DFT results

adsorbed HCO on Ru(0001) with preadsorbed F at 11.8 atoms/nm², 1.02 nm² of surface per periodic cell by optB88-vdW//rev-vdW-DF2 (remark: the same calculation in rev-vdW-DF2 missed its lab check on clean surfaces; an adsorbed state may be short-lived) -> shift in adsorption energy vs. the clean surface (positive if weaker) 0.89 eV
Rh(CH3C(O)CHC(CH2)O)(acac)2 adsorbed on Rh(111) precovered with 23.5 B per nm², 1.57 nm² cell, acac: acetylacetonate by optB88-vdW//rev-vdW-DF2 (remark: the same calculation in rev-vdW-DF2 missed its lab check on clean surfaces; the surface itself rearranges; the layer rearranges into a lower form than its reference; the search may have missed a lower arrangement of the layer) -> shift in adsorption energy vs. the clean surface (positive if weaker) -0.97 eV